First-principles data

According to PBEsol+SOC, Ag3DyGa2 (space group P6/mmm, #191) has a maximum spin magnetic moment on a single atom of 4.440 μ_B and a max. abs. orbital moment on a single atom of 2.577 μ_B.

According to DFT (PBEsol), CsF6Os (space group R-3m, #166) has a maximum spin magnetic moment on a single atom of 1.587 μ_B.

At the HSE06+D3(BJ) level, TiVI6 (space group P-31m) (remark: not the ground state) shows a maximum spin magnetic moment on a single atom of 2.506 μ_B.

According to optB88-vdW+SOC, F6LiRu (space group P312, #149) has a maximum spin magnetic moment on a single atom of 2.048 μ_B and a max. abs. orbital moment on a single atom of 0.039 μ_B.

According to DFT (r2SCAN), MoO6Y3 (space group R-3, #148) has a maximum spin magnetic moment on a single atom of 1.987 μ_B.

According to optB88-vdW, Mg3O4V (space group P2/c, #13) (-3.6% biaxial strain parallel to (100)) has a maximum spin magnetic moment on a single atom of 2.167 μ_B.

According to DFT (LDA), Li3RhO4 (space group Cmmm) (+1% biaxial strain in the (010) plane) has a maximum spin magnetic moment on a single atom of 0.906 μ_B.

At the LDA (VWN) level, Te2V (space group P-6m2, #187) (+2% biaxial strain parallel to (0001)) shows a maximum spin magnetic moment on a single atom of 0.899 μ_B.

At the r²SCAN-L level, Ba2FeLaO6 (space group Fm-3m, #225) (cell parameters taken from Ba2ScFeO6) shows a maximum spin magnetic moment on a single atom of 2.319 μ_B.

According to r²SCANh, Ba2Er2O5 (space group C2/m, #12) (+0.75% biaxial strain parallel to (010)) has a maximum spin magnetic moment on a single atom of 2.962 μ_B.

At the DFT (r2SCAN) level, Ba2FeLuO6 (space group Fm-3m, #225) (remark: not the ground state) shows a maximum spin magnetic moment on a single atom of 2.490 μ_B.

Experimentally, unstrained FeRbSe2 (C2/c) has an ordered moment of 2.66 μB (for Fe, moment perpendicular to chain). At the DFT (LDA) level, FeRbSe2 (space group C2/c, #15) (-0.8% biaxial strain parallel to (010)) shows a maximum spin magnetic moment on a single atom of 2.862 μ_B.